{"formula": "Ba2TaSnO6", "sg": "P4/mmm", "case": "-1.5% [110] uniaxial strain", "xc": "MACE-MPA-0 (machine-learned potential)", "remark": "without LO-TO splitting", "highest Γ-point phonon frequency [cm^-1]": 541}
{"formula": "KRb3Sr4Bi4", "sg": "I4mm", "case": "+2.4% biaxial strain in the (001) plane", "xc": "r²SCAN", "remark": "without LO-TO splitting", "highest Γ-point phonon frequency [cm^-1]": 141}